an O vacancy near the interface of SiO2 on 4H-SiC(11-20), 1.7 Å into the amorphous SiO2 from interface 2, at a site bonded to 2 Si
functional: HISS
remark: one site in one model; the defect moves or rebonds away from this site; the same calculation in HSE06 missed its lab check
(+2/0) charge transition level above the VBM of 4H-SiC: 1.39 eV